## InAlO$_3$ in R3m, No. 160
r2SCAN results
static k value: 9.8

## Zn$_3$In$_2$S$_6$ in P2/m, No. 10
r2SCAN results
static k value: 9.3